[transition-state theory on rev-vdW-DF2//r2SCAN+rVV10] Ge(111) terminated with one F per outermost Ge atom, etch step (*Ge)3GeF + MeOH(g) → (*Ge)3Ge(OCH3) + HF(g) (MeOH replacing F), surface unit cell of 1.25 nm² (remark: r2SCAN+rVV10 missed its lab check on barriers; the products lie above the transition state): log10 of the rate in s⁻¹ at which a free site reacts over the barrier with the gas at 1 Torr, 25 °C = 3.6, log10 of the rate in s⁻¹ at which a free site reacts over the barrier with the gas at 1 Torr, 250 °C = 2.4, log10 of the rate in s⁻¹ at which a free site reacts over the barrier with the gas at 1 Torr, 600 °C = 1.9, log10 of the rate coefficient in s⁻¹ for crossing the activation barrier from the adsorbed state, 25 °C = 6.8, log10 of the rate coefficient in s⁻¹ for crossing the activation barrier from the adsorbed state, 250 °C = 9.2, log10 of the rate coefficient in s⁻¹ for crossing the activation barrier from the adsorbed state, 600 °C = 10.5